r2SCAN run on Li8PbO6 (octalithium plumbate) in R-3 finished: hole effective mass in the heaviest direction = 5.14 m_e, energy separation to the next band at the valence band maximum = 0.19 eV, closest approach in energy of the next band to the lowest conduction band in the vicinity of the CBM = 4.60 eV, minimum splitting between the top two valence bands near the VBM = 0.00 eV
r2SCAN run on orthorhombic thallous fluoride in Pbcm finished: hole effective mass in the heaviest direction = 3.55 m_e, energy separation to the next band at the valence band maximum = 0.02 eV, closest approach in energy of the next band to the lowest conduction band in the vicinity of the CBM = 0.00 eV, minimum splitting between the top two valence bands near the VBM = 0.00 eV, average effective mass of the heavier carrier = 2.61 m_e, ratio of the larger to the smaller of the average electron and hole effective masses = 6.45
r2SCAN+rVV10 run on CaCdI4 in P2/m finished: hole effective mass in the heaviest direction = 4.98 m_e, energy separation to the next band at the valence band maximum = 0.14 eV, closest approach in energy of the next band to the lowest conduction band in the vicinity of the CBM = 1.47 eV, minimum splitting between the top two valence bands near the VBM = 0.00 eV, lightest in-plane electron effective mass = 0.37 m_e, in-plane electron effective mass anisotropy ratio (max/min) = 1.6
r2SCAN+rVV10 run on rock-salt MnTe in Fm-3m finished: hole effective mass in the heaviest direction = 0.28 m_e, energy separation to the next band at the valence band maximum = 0.00 eV, closest approach in energy of the next band to the lowest conduction band in the vicinity of the CBM = 0.41 eV, minimum splitting between the top two valence bands near the VBM = 0.00 eV [lab value: MnTe (hexagonal, P63/mmc): hole mass = 0.35 m_e (single crystal, 2.5e+17 carriers per cm³, 100 K, p-type, from thermopower and resistivity)]
r2SCAN run on CaSnO3 in R-3 finished: hole effective mass in the heaviest direction = 4.12 m_e, energy separation to the next band at the valence band maximum = 0.22 eV, closest approach in energy of the next band to the lowest conduction band in the vicinity of the CBM = 3.24 eV, minimum splitting between the top two valence bands near the VBM = 0.00 eV
r2SCAN+rVV10 run on BaCu2Se2 in Pnma finished: hole effective mass in the heaviest direction = 1.64 m_e, energy separation to the next band at the valence band maximum = 0.24 eV, closest approach in energy of the next band to the lowest conduction band in the vicinity of the CBM = 0.05 eV, minimum splitting between the top two valence bands near the VBM = 0.15 eV, splitting between the spin-up and spin-down conduction band minima = 0.00 eV, energy separation between the VBM and the opposite-spin valence band edge = 0.00 eV
r2SCAN run on GeCl2 (germanium(II) chloride) in C2/c finished: hole effective mass in the heaviest direction = 2.24 m_e, energy separation to the next band at the valence band maximum = 0.54 eV, closest approach in energy of the next band to the lowest conduction band in the vicinity of the CBM = 0.00 eV, minimum splitting between the top two valence bands near the VBM = 0.46 eV, average effective mass of the heavier carrier (r2SCAN) = 0.61 m_e, electron–hole mass asymmetry at the r²SCAN level (larger mean mass divided by smaller) = 1.10
r2SCAN+rVV10 run on Sc2Cr2Se3S3 in R3 finished: hole effective mass in the heaviest direction = 1.65 m_e, energy separation to the next band at the valence band maximum = 0.13 eV, closest approach in energy of the next band to the lowest conduction band in the vicinity of the CBM = 0.41 eV, minimum splitting between the top two valence bands near the VBM = 0.01 eV